First-principles data

Mg2SnGeN4 in Pc, #7 by rev-vdW-DF2 => computed band gap 1.9 eV